hcp Ag, neutral native Ag interstitial, 36-atom cell | GGA-PBEsol | largest shift of a host atom: 1.445 Å
Ti₈V₂C₃N₃ (P3m1, No. 156) | PET-OMAD-S (machine-learned potential) | volume: 11.2 Å³/atom
AlAg (P4/mmm) | MS2 | density of states within about 0.4 eV of the Fermi level: 0.356 states/eV per atom
NbSSe (R3m), P substituting for S, 25% P | PBE+D3(BJ) | density of states within about 0.4 eV of the Fermi level: 0.600 states/eV per atom
Hf₃TiO₈ (Fmm2, No. 42), Zr dopant on a Hf site (4-fold site), 1 in 6 | PET-OMat-S+D3(BJ) (machine-learned potential) | substitution energy: 0.28 eV
BaHCl(1 0 0) surface (P4/nmm, No. 129), 4.3 Å film | HSE06@PBE | ionization energy: 6.12 eV
NiAl₄(101̄1) surface (R3̄m, No. 166), 4.9 Å film | EAM (force field) | surface energy: 1.14 J/m2
TiNbAlC (P3̄m1, No. 164), neutral Al vacancy defect, 32-atom cell, from the pure elements | GGA-PBE | defect formation energy: 3.12 eV
AlBAs2 (C2/m), (110) surface, 3.5 Å film | GGA-PBE | mean distance to the nearest neighbour: 2.017 Å | distance between the film's outermost nuclei: 2.117 Å | shortest distance between two atoms: 1.939 Å
ScHfCu2 (P4/mmm), (110) surface, 6.8 Å film | GGA-PBEsol | work function: 3.79 eV
Rb₄MoSe₄ (P4̄3m, No. 215) | PET-OMat-S (machine-learned potential) | volume: 38.3 Å³/atom
SiO₂(0 1 0) surface (Cc, No. 9), 13.1 Å film | LAK (remark: doubtful: it includes the strain energy of another functional's geometry) | surface energy: 1.98 J/m2; vs expt.: SiO2 (amorphous): mean surface energy = 0.259 J/m² (296 K, heat of solution)